Computed values

1. CuInTe$_{2}$ (copper indium telluride) in No. 156, (11$\bar{2}$0) surface, 6.6 Å slab: PBE surface energy per unit area 0.22 J m-2
2. Au3In in Pmmn, (100) surface, 4.7 Å film: PW91 (remark: doubtful: it includes the strain energy of another functional's geometry) surface energy per unit area 0.44 J m-2